DFT results

SnTa3 (Pm-3m)
functional: WC
average DOS within approximately ±0.2 eV of the Fermi level: 0.975 states/eV per atom